Calculations on Ni<sub>2</sub>AuAl<sub>4</sub> (space group No. 166) with DFT-r2SCAN yield a density of states within about 0.2 eV of the Fermi energy of 0.420 states/eV per atom.
With DFT (LDA), we obtain for SrCuS2 (space group P4/mmm) a density of states within about 0.2 eV of the Fermi energy of 0.301 states/eV per atom and an average Fermi velocity of 6.506 10⁵ m/s.
With rev-vdW-DF2+SOC, we obtain for Cu<sub>2</sub>CrCl<sub>6</sub> (space group No. 146) a density of states within about 0.2 eV of the Fermi energy of 0.830 states/eV per atom, a max. atomic spin moment m<sub>s</sub> of 2.570 Bohr magnetons and a magnitude of the largest atomic orbital magnetic moment of 0.118 Bohr magnetons.
Calculations on C<sub>20</sub>H<sub>12</sub>I<sub>2</sub>N<sub>4</sub>O<sub>4</sub> (space group No. 9) with HSE06+D3(BJ) (remark: doubtful: it includes the strain energy of another functional's geometry) yield a formation energy from the elements of -0.1 eV atom⁻¹.
Calculations on Mg3Cu2Pb2P4 (space group P-3m1) with DFT-r2SCAN yield a formation energy from the elements of -0.4 eV atom⁻¹.
With PET-MAD-S 1.6+D3(BJ) (machine-learned potential), we obtain for KBaP (space group No. 216) a lowest Γ-point phonon frequency excluding acoustic modes (imaginary reported as negative) of 120.1 1/cm.
Calculations on urea (CH4N2O) (space group P-421m) with r²SCAN+D3(BJ) yield an effective mass of electrons of 0.76 mₑ.
Calculations on TaCu<sub>2</sub>Al<sub>5</sub> (space group No. 139) (pressurized to 6 GPa) with DFT-PBEsol yield a volume per atom of 14 Å³/atom.